Computed values

PET-OMat-S (machine-learned potential) gives MgHgSi2As4 (space group I-4) an elastic stiffness coefficient c44 of 40.57 GPa, a Poisson's ratio (Voigt–Reuss–Hill average) of 0.284, a longitudinal wave velocity of the polycrystalline aggregate of 4.444 km/s, a transverse acoustic velocity vT in polycrystalline form of 2.439 km/s and a Debye temperature from elastic constants of 278.8 K.
MACE-MPA-0 (machine-learned potential) gives HfNi₆Sn (space group P6̄m2, No. 187) an elastic stiffness coefficient c44 of 56.65 GPa, a Poisson's ratio (Voigt–Reuss–Hill average) of 0.344, a longitudinal wave velocity of the polycrystalline aggregate of 4.945 km/s, a transverse acoustic velocity vT in polycrystalline form of 2.413 km/s and a Debye temperature from elastic constants of 343.9 K.